At the DFT-PBEsol level, InGaAl₂BSb₅ (space group Cm) shows a mixing energy relative to InGaAl₃Sb₅ and InGaB₃Sb₅ in the Cm structure of 36.25 meV atom⁻¹.